Simulation summary

Measurements on AlP (zincblende, F-43m) find a static permittivity of 9.8. With PBE, we obtain for wurtzite AlP a low-frequency dielectric constant of 10.5. Calculations on Rb2InGaSe4 [I-42m] with PBEsol yield a lowest ω_opt(Γ) (< 0 if imaginary) of 59.37 1/cm. With r²SCAN+rVV10, we obtain for W3MoSe8 [Imm2] (-0.5% biaxial strain in the (001) plane) (remark: doubtful) an electron effective mass m* of 0.47 m_0. With PBE, we obtain for orthorhombic MnNiGe [Pnma] (+2.4% uniaxial strain along [010]) an electronic DOS in a window of about ±0.4 eV centered on the Fermi energy of 0.525 states/eV per atom, an electron spin polarization in an energy window around EF of -30.62 %, a maximum local spin moment of 2.993 μ_B and an E_strain of 2.145 meV atom⁻¹. Calculations on InGaPBi [#160] with PBE yield a volume per atom of 29.7 Å3/atom. Calculations on lithium copper sulfide (LiCuS) [#194] with PBE (remark: doubtful) yield a low-frequency dielectric constant of 41.1. With PBEsol, we obtain for Ag4CuAl5 [P-6m2] (-1.5% uniaxial strain along [0001]) an average transverse strain of 0.449 %. Calculations on magnesium cadmium selenide (MgCdSe2) [#160] (-0.5% biaxial strain in the (10-10) plane) with PBE (remark: doubtful) yield a low-frequency dielectric constant of 9.1. Calculations on a 2D sheet of Ge2P2Te (-2.4% biaxial strain in its plane) with PBEsol yield an average nearest-neighbor distance ⟨dNN⟩ of 2.400 angstrom, a distance between the outermost atomic planes of 7.747 angstrom, a minimum first-shell distance around Te of 2.776 angstrom and a maximum first-shell Te–neighbour separation r_max of 2.776 angstrom. Calculations on ZrGe4SiN8 [#160] with PBEsol yield a volume per atom of 10.3 Å3/atom. With r2SCAN, we obtain for intermetallic Sr5Ag4Al [#123] (remark: doubtful: it includes the strain energy of another functional's geometry) a ΔEf of -0.20 eV atom⁻¹. With PBE, we obtain for Sn2GeSi [#160] an electronic DOS in a window of about ±0.2 eV centered on the Fermi energy of 0.189 states/eV per atom and an average band velocity magnitude at EF of 4.727 10⁵ m/s. Calculations on Ga2AlB3N6 [#146] with LDA yield a hole effective mass mh* harmonically averaged over directions of 1.171 m_0. Calculations on intermetallic MnPtNi2 [#25] (-1% biaxial strain in the (001) plane) with LDA yield an electronic DOS in a window of about ±0.2 eV centered on the Fermi energy of 1.282 states/eV per atom, an average band velocity magnitude at EF of 2.139 10⁵ m/s, an electron spin polarization in an energy window around EF of 10.39 % and a maximum local spin moment of 3.239 μ_B. With PBEsol, we obtain for antiperovskite Ni3ZnN (remark: doubtful: it includes the strain energy of another functional's geometry) a ΔEf of -0.19 eV atom⁻¹. Calculations on intermetallic MgZr [#187] with PBE yield a mass density of 4.295 g/cc, an average nearest-neighbor distance ⟨dNN⟩ of 3.055 angstrom, a lattice parameter a of 3.055 angstrom, a c lattice constant of 5.524 angstrom and an average nearest-neighbor distance at the 12-coordinate Mg site of 3.166 angstrom. Calculations on intermetallic Ca2CoAg [#123] (+2% biaxial strain in the (001) plane, other dimensions held) with revPBE yield a calculated Eg of 0.00 eV. With GFN1-xTB (tight binding), we obtain for titanium oxide (TiO2) [#154] (+1.6% uniaxial strain along [1-100]) an E_strain of 0.636 meV atom⁻¹ and a uniaxial tensile stress (negative in compression) of 0.764 GPa. Calculations on GeSn2C2 [#44] (at 1.5 GPa) with LDA (remark: doubtful: the average over energy may be far from the value at the Fermi level itself, and can even change the other way) yield an electronic DOS in a window of about ±0.2 eV centered on the Fermi energy of 0.302 states/eV per atom. Calculations on SrPbRu2O6 [P4/mmm] with LDA yield an electron spin polarization in an energy window around EF of 5.02 % and a maximum local spin moment of 0.405 μ_B. With LAK, we obtain for scandium yttrium nitride (Sc2YN3) [#164] (remark: doubtful: it includes the strain energy of another functional's geometry) a ΔEf of -1.97 eV atom⁻¹. Calculations on intermetallic Nb2WMo2 [#139] (-4.5% uniaxial strain along [100], other dimensions held) with PET-OMat-S (machine-learned potential) yield an E_strain of 45.04 meV atom⁻¹ and a uniaxial tensile stress (negative in compression) of -20.18 GPa. With PET-MAD-S 1.6 (machine-learned potential), we obtain for CSn2N4 [#6] a lowest ω_opt(Γ) (< 0 if imaginary) of -681.2 1/cm. With LDA, we obtain for aluminum thallium sulfide (AlTlS2) [#194] a volume per atom of 19.7 Å3/atom. With PBE+D3(BJ), we obtain for tungsten sulfide (WS2) [#194] (-2.4% biaxial strain in the (0001) plane) a perpendicular strain ε⊥ along the (0001) normal of 0.810 %. Calculations on B-Ta2O5 with r2SCAN yield an electron effective mass m* of 1.98 m_0. With PBE, we obtain for InGaAl2Se6 [R3] (+1.2% biaxial strain in the (0001) plane) a volume per atom of 23.1 Å3/atom. With LDA, we obtain for KZnCO3F [#187] (on the lattice of KCdCO3F) (remark: doubtful) a hole effective mass mh* harmonically averaged over directions of 2.426 m_0. Calculations on In2GaYN4 [Pm] (at 3 GPa) with optB88-vdW yield a calculated Eg of 0.68 eV. Calculations on hafnium niobium oxide (Hf2NbO6) [#164] (-1.5% biaxial strain in the (0001) plane) with MACE-MPA-0 (machine-learned potential) yield an E_strain of 3.997 meV atom⁻¹ and a ⟨σ∥⟩ (tension positive) of -3.902 GPa. Calculations on platinum iridium germanide (PtIrGe2) [#26] (-0.8% biaxial strain in the (001) plane) with PET-OMat-S (machine-learned potential) yield an E_strain of 1.447 meV atom⁻¹ and a ⟨σ∥⟩ (tension positive) of -1.810 GPa. Calculations on MgZnO2 [P3m1] (at 10 GPa) with rigid-ion Morse (force field) yield a volume per atom of 11.2 Å3/atom.